(2 1 5)-oriented TiV₂Ru₂ surface in I4/mmm; r2SCAN; surface formation energy: 3.0 J m-2
(0 1 0)-oriented K₂InNbO₅ surface in Ima2; r2SCAN; surface formation energy: 0.7 J m-2
La2O in P4/mmm, (201) surface; r2SCAN; surface formation energy: 0.9 J m-2
Co2TaAl in P4/mmm, (111) surface; r2SCAN; surface formation energy: 2.4 J m-2
Ni6IrZn3Ga2 in P1, (-221) surface, no spin; r2SCAN; surface formation energy: 1.7 J m-2
SrAl2ThO6 in I4/mmm, (310) surface; r2SCAN (remark: may be polar); surface formation energy: 1.8 J m-2
B20 CoGe in P213, (110) surface; r2SCAN; surface formation energy: 1.2 J m-2
AcI3 in P63/mmc, (10-10) surface; r2SCAN+rVV10; surface formation energy: 0.1 J m-2
(0 0 1)-oriented SmFe₂Si₂ surface in I4/mmm, another cut, no spin; r2SCAN; surface formation energy: 1.7 J m-2
(101̄7)-oriented Sr₅TeSe₄ surface in R3̄m; r2SCAN+rVV10; surface formation energy: 0.6 J m-2
(1 1 0)-oriented MgAuIn surface in F4̄3m; PBEsol; surface formation energy: 0.9 J m-2
(0001)-oriented Ni₂Zn₃Sn₂ surface in P6₃/mmc, no spin; r2SCAN; surface formation energy: 0.8 J m-2